Ag5Al (space group P4/mmm) (+1.5% uniaxial strain along [100]) was studied in vdW-DF-C09, where its lowest optical phonon at the zone centre (negative if imaginary) equals 62.23 cm⁻¹.
Within PET-OMAD-S (machine-learned potential), ordered AlAs0.4Sb0.6 (space group #166) (-2% biaxial strain parallel to (11-20)) is found to have a lowest optical phonon at the zone centre (negative if imaginary) of 51.50 cm⁻¹.